Crystal; Space group; Functional; Average volume per atom [Å³/atom]
SmThCN; R3m; DFT-r2SCAN; 17.9
ordered W0.875Mo0.125; Im-3m; DFT-r2SCAN; 15.9